First-principles data

a-HfO2 (6.7 OH/nm²), tris(methylcyclopentadienyl)yttrium adsorbed on a full inhibitor layer of aniline (bound by aniline + OH* → C6H6N* + H2O; 4.2 per nm²), slab cell with a surface area of 1.19 nm²
functional: transition-state theory on HSE06-D3(BJ)//r2SCAN+rVV10
remark: not checked against measurements; one patch of a glass that a learned potential made; with estimated vibrations
Arrhenius Ea for molecular desorption at 250 °C: 0.80 eV
log10(k_des/s⁻¹) for molecular desorption at 150 °C: 8.7
log10(k_des/s⁻¹) for molecular desorption at 250 °C: 10.5
log10(k_des/s⁻¹) for molecular desorption at 350 °C: 11.7